Calculated properties

| Compound | Symmetry | Method | Result |
|---|---|---|---|
| C₁₆H₁₄Cl₂CuN₄S₂ | P2₁/c | HSE06 | calculated least direct gap 3.14 eV |
| Ra2CeAg5S6 | C2/m | HSE06 | calculated least direct gap 2.37 eV |
| Sr₂Sc₂O₅ | C2/m | HSE06 | calculated least direct gap 5.29 eV; calculated band gap with spin-orbit coupling 5.26 eV |
| Na₃Ba₂US₆ | C2/m | r²SCAN+rVV10 | calculated least direct gap 1.49 eV; calculated band gap with spin-orbit coupling 1.24 eV |
| AlBO₃ | Pnma | r2SCAN | calculated least direct gap 6.57 eV |
| Al₂(PO₄)(OH)₃ | C2/m | HSE06 | calculated least direct gap 7.40 eV; calculated band gap with spin-orbit coupling 7.40 eV |
| Sr6YRh(BO3)6 | R-3 | GW (G0W0 from r²SCAN) | calculated least direct gap 4.92 eV; quasiparticle weight at valence top 0.77; quasiparticle weight at conduction bottom 0.78; calculated band gap with spin-orbit coupling 4.84 eV; calculated least direct gap with spin-orbit coupling 4.84 eV |
| Tl₂YAcSe₄ | P2/m | r²SCAN+rVV10 | calculated least direct gap 1.82 eV; calculated band gap with spin-orbit coupling 1.57 eV |
| Na₂CeAg₂S₄ | C2/m | HSE06 | calculated least direct gap 1.82 eV; calculated band gap with spin-orbit coupling 1.44 eV; calculated least direct gap with spin-orbit coupling 1.70 eV |
| C9H13NO3 | P-1 | HSE06 | calculated least direct gap 6.03 eV; calculated band gap with spin-orbit coupling 5.97 eV |
| Li2NiZrO4 | I-4m2 | HSE06 | calculated least direct gap 4.64 eV |
| Ag₄OF₂ | I4/mmm | HSE06 | calculated least direct gap 2.26 eV; calculated band gap with spin-orbit coupling 0.57 eV; calculated least direct gap with spin-orbit coupling 2.23 eV |
| C14H17N3O5 | P-1 | r²SCAN+rVV10 | calculated least direct gap 2.99 eV |
| Zn₂GeF₈ | C2/m | HSE06 | calculated least direct gap 6.88 eV; calculated band gap with spin-orbit coupling 6.38 eV |
| NaTi₂I₆ | C2 | HSE06 | calculated least direct gap 1.05 eV; calculated band gap with spin-orbit coupling 1.00 eV |
| LaPtCl | R3̄m | HSE06 | calculated least direct gap 1.78 eV; calculated band gap with spin-orbit coupling 1.39 eV; calculated least direct gap with spin-orbit coupling 1.71 eV |